DFT results

## interstitial B at the coincidence interface of tetragonal MoSi2(110) with bcc Ta(110), Γ = 1/1.06 atoms/nm², 3:7 interface supercell, twisted by 24.7°, Ta lattice strained 1.4% and -3.1%
r2SCAN meta-GGA results
remark: not checked against measurements; an idealized interface, with no sites tried inside the Ta; the conductor would break within itself first
interstitial-solute segregation energy to the MoSi2 fracture surface from bulk MoSi2 (negative for favorable segregation): -1.55 eV